Sn_In in Mg9AgIn2 (P4/mmm, No. 123) (1 out of 8) was studied in HSE06, where its DOS near E_F (about ±0.4 eV) equals 0.357 states/eV per atom. The (10-10) surface of KN3 (R-3m) (10.7 Å film) was studied in N12-SX, where its electron affinity (EA) equals 1.98 eV. Within MACE-MPA-0+D3(BJ) (machine-learned potential), As_Fe⁰ in filled skutterudite PrFe4As12 (relative to the pure elements, supercell of 34 atoms) is found to have a formation enthalpy of 2.78 eV. AgCoF4 (P2/m) was studied in PBEsol, where its largest single-site spin moment (m_max) equals 2.905 μ_B. the (100) Y2Cr2CSi2 surface (C2/m, No. 12) (8.5 Å thin film) was studied in optPBE-vdW, where its DOS near E_F (about ±0.2 eV) equals 0.793 states/eV per atom, its spin polarisation near the Fermi level equals 16.34 % and its largest single-site spin moment (m_max) equals 3.120 μ_B. Within MACE-MPA-0 (machine-learned potential), Ti8ZnSb2 (C2/m, No. 12) is found to have a ΔE_f of -0.23 eV/atom. Within r2SCAN, the (11-20) La3N2S surface (P-3m1, No. 164) (9.5 Å thin film) is found to have a surface energy γ of 1.18 J/m2. A two-dimensional (2D) nanosheet of In7GaSe8 (Cm, No. 8) (2 ML) was studied in MACE-MPA-0+D3(BJ) (machine-learned potential), where its cleavage energy E_cl equals 0.28 J/m2.